α-cristobalite SiO2(101) surface with 4.9 single silanols/nm², etch step (*O)3Si(SH) + HCl(g) → (*O)2SiCl(SH) + *OH (HCl breaking the Si-O back bond), 1.63 nm² surface cell by transition-state theory on rev-vdW-DF2//r2SCAN+rVV10 (remark: r2SCAN+rVV10 missed its lab check on barriers) → log10 of the rate of passage through the TS in s⁻¹ per free site from the gas-phase reactant at 1 Torr and 25 °C -21.3, log10 of the rate of passage through the TS in s⁻¹ per free site from the gas-phase reactant at 1 Torr and 250 °C -11.1, log10 of the rate of passage through the TS in s⁻¹ per free site from the gas-phase reactant at 1 Torr and 600 °C -5.7, log₁₀[k(25 °C)/s⁻¹] for reaction from the adsorbed complex -16.5, log₁₀[k(250 °C)/s⁻¹] for reaction from the adsorbed complex -4.0, log₁₀[k(600 °C)/s⁻¹] for reaction from the adsorbed complex 2.6
Si(111) covered by 1 ML H (one per top Si atom), etch step (*Si)GeHF2 + H2O(g) → *SiH + GeHF2(OH)(g) (H2O breaking the last Ge-Si back bond), 1.15 nm² surface cell by transition-state theory on ωB97M-V//r2SCAN+rVV10 (remark: r2SCAN+rVV10 missed its lab check on barriers) → lg(r/s⁻¹) per free surface site at 25 °C, starting from the gas at a pressure of 1 Torr -27.6, lg(r/s⁻¹) per free surface site at 250 °C, starting from the gas at a pressure of 1 Torr -14.7, lg(r/s⁻¹) per free surface site at 600 °C, starting from the gas at a pressure of 1 Torr -7.7, log10 of the rate coefficient in s⁻¹ for crossing the activation barrier from the adsorbed state, 25 °C -21.5, log10 of the rate coefficient in s⁻¹ for crossing the activation barrier from the adsorbed state, 250 °C -7.0